Computed values

| Formula | System | Method | Remark | Co-adsorption energy of both molecules before reaction (negative if bound) [eV] | Reaction energy (from the separated reactants to the separated products) [eV] |
|---|---|---|---|---|---|
| β-Si3N4(0001) with a mixed termination of 6.0 NH and 6.0 Cl per nm² | etch step (*N)2(*NH)SiCl + HCl(g) + H2O(g) → (*N)2SiCl2···*NH2 + H2O(g) (HCl adding across the Si-N back bond (to *NH), with H2O as the proton's relay), cell area 1.50 nm² | HSE06-D3(BJ)//r2SCAN+rVV10 with a ωB97M-V cluster correction | not checked against measurements | -0.53 | 1.80 |